{"compound": "rearranged form of bare monoclinic HfO2(001), then modified (added HCl: 0.9 per nm²)", "system": "recoil ejection of Cl from the surface, kick along the outward normal to the Cl atom, which has 2 Cl-Hf bonds to the surface and lies 0.86 Å below the highest atom, 1.06 nm² cell at 0 K, one trajectory after a recoil of 6.909 eV", "method": "r2SCAN molecular dynamics", "remark": "the fragment may still share charge with the slab where its flight was stopped", "out-of-plane kinetic energy of the chlorine atom at 77.71 fs [eV]": 1.83, "out-of-plane kinetic energy of the chlorine atom at 94.21 fs [eV]": 1.49}